V_O containing one H in a-SnO₂ by HSE (remark: a learned potential made the glass; not checked against measurements) => standard deviation over sites of the reaction energy per H of filling the vacancy from H2 gas (charge 0 when empty and +1 when filled, Fermi level at the conduction band minimum) 0.87 eV, standard deviation over sites of the reaction energy per H of filling the vacancy from H2 gas (charge +2 when empty and +1 when filled, Fermi level at the conduction band minimum) 0.55 eV